{"formula": "LaGa3", "sg": "C2/m", "case": "(001) surface, 6.9 Å slab", "xc": "PBEsol", "mean density of states in a window of roughly ±0.2 eV centred on EF [states/eV per atom]": 0.668}
{"formula": "Fe4CoSi", "sg": "P4/mmm", "case": "(101) surface, 10.6 Å slab", "xc": "HISS", "mean density of states in a window of roughly ±0.2 eV centred on EF [states/eV per atom]": 0.194, "near-EF spin polarization [%]": 15.17, "maximum site-projected spin moment [Bohr magnetons]": 3.262}
{"formula": "SrTl", "case": "(110) film, about 8 Å thick, with Ba for the outermost Sr", "xc": "LDA", "remark": "doubtful", "mean density of states in a window of roughly ±0.2 eV centred on EF [states/eV per atom]": 0.555}
{"formula": "Tl2WBr6", "sg": "I4/m", "case": "(101) surface, 17.6 Å slab", "xc": "PBEsol", "mean density of states in a window of roughly ±0.2 eV centred on EF [states/eV per atom]": 1.108}
{"formula": "WPd5Cu4", "sg": "P4/mmm", "case": "(110) surface, 3.9 Å slab", "xc": "HISS", "mean density of states in a window of roughly ±0.2 eV centred on EF [states/eV per atom]": 0.384}
{"formula": "TiPd2Sn", "case": "(100) slab, ~8 Å slab cut parallel to {110} of the tetragonal parent structure, with Ni occupying the outermost Pd sites", "xc": "PBEsol", "mean density of states in a window of roughly ±0.2 eV centred on EF [states/eV per atom]": 0.948, "near-EF spin polarization [%]": 3.46, "maximum site-projected spin moment [Bohr magnetons]": 0.928}
{"formula": "HfZr4Ag", "sg": "P4/mmm", "case": "(110) surface, 4.4 Å film", "xc": "r2SCAN", "mean density of states in a window of roughly ±0.2 eV centred on EF [states/eV per atom]": 1.076}
{"formula": "BaRuPtO6", "sg": "P312", "xc": "r2SCAN+rVV10", "mean density of states in a window of roughly ±0.2 eV centred on EF [states/eV per atom]": 0.363, "near-EF spin polarization [%]": 98.69, "maximum site-projected spin moment [Bohr magnetons]": 1.308}
{"formula": "MnFe2Pt", "sg": "I4/mmm", "xc": "MS1", "remark": "not the ground state", "mean density of states in a window of roughly ±0.2 eV centred on EF [states/eV per atom]": 0.744, "mean magnitude of the group velocity on the Fermi surface [10⁵ m/s]": 3.841, "near-EF spin polarization [%]": -38.43, "maximum site-projected spin moment [Bohr magnetons]": 3.401}
{"formula": "Ti6C2O", "sg": "P4_2/mnm", "case": "(001) surface, 4.6 Å slab", "xc": "HSEsol", "mean density of states in a window of roughly ±0.2 eV centred on EF [states/eV per atom]": 0.736}
{"formula": "Mg5AgIn4", "sg": "P4/mmm", "case": "(110) surface, 4.6 Å slab", "xc": "r2SCAN", "mean density of states in a window of roughly ±0.2 eV centred on EF [states/eV per atom]": 0.418}
{"formula": "Y5PdIn4", "sg": "P4/mmm", "case": "(110) surface, 7.4 Å slab", "xc": "HSE06", "mean density of states in a window of roughly ±0.2 eV centred on EF [states/eV per atom]": 0.614}
{"formula": "GdCu", "case": "(110) film, about 12 Å thick, with Mg for the outermost Cu", "xc": "HSE06", "mean density of states in a window of roughly ±0.2 eV centred on EF [states/eV per atom]": 0.706, "near-EF spin polarization [%]": 24.46, "maximum site-projected spin moment [Bohr magnetons]": 7.388}
{"formula": "Ir2CoPt", "sg": "P4mm", "case": "(110) surface, 7.6 Å slab", "xc": "LDA", "mean density of states in a window of roughly ±0.2 eV centred on EF [states/eV per atom]": 1.566, "near-EF spin polarization [%]": -13.03, "maximum site-projected spin moment [Bohr magnetons]": 1.451}
{"formula": "Nb2CSi", "sg": "P6_3/mmc", "case": "(11-20) surface, 6.4 Å slab", "xc": "rev-vdW-DF2", "mean density of states in a window of roughly ±0.2 eV centred on EF [states/eV per atom]": 0.513}
{"formula": "CaRuAsF", "sg": "P4/nmm", "case": "(100) surface, 6.0 Å film", "xc": "rev-vdW-DF2", "mean density of states in a window of roughly ±0.2 eV centred on EF [states/eV per atom]": 0.571}
{"formula": "Hf8Sn", "sg": "I4/mmm", "xc": "WC", "mean density of states in a window of roughly ±0.2 eV centred on EF [states/eV per atom]": 1.048}
{"formula": "TaCu2Zn3", "sg": "P4/mmm", "case": "(110) surface, 4.0 Å film", "xc": "r2SCAN", "remark": "doubtful", "mean density of states in a window of roughly ±0.2 eV centred on EF [states/eV per atom]": 0.432}
{"formula": "Zr6CuTe2", "sg": "P-62m", "case": "(10-10) surface, 6.6 Å film", "xc": "PBEsol", "mean density of states in a window of roughly ±0.2 eV centred on EF [states/eV per atom]": 1.558}
{"formula": "VMoFe2", "sg": "P4/mmm", "xc": "BLYP+SOC", "mean density of states in a window of roughly ±0.2 eV centred on EF [states/eV per atom]": 0.587}
{"formula": "LaYPd2In4", "sg": "Amm2", "case": "(010) surface, 4.6 Å slab", "xc": "r2SCAN+D3(BJ)-ATM", "remark": "doubtful", "mean density of states in a window of roughly ±0.2 eV centred on EF [states/eV per atom]": 0.476}
{"formula": "GeSiC", "sg": "Cm", "case": "(010) surface, 5.0 Å slab", "xc": "HSE06", "mean density of states in a window of roughly ±0.2 eV centred on EF [states/eV per atom]": 0.267}
{"formula": "TiAgIn", "case": "(11-20) slab, ≈9-Å-thick layer", "xc": "HSE12s", "mean density of states in a window of roughly ±0.2 eV centred on EF [states/eV per atom]": 0.747}
{"formula": "TiAl", "sg": "R-3m", "case": "(0001) surface, 9.1 Å slab", "xc": "LDA", "mean density of states in a window of roughly ±0.2 eV centred on EF [states/eV per atom]": 0.511}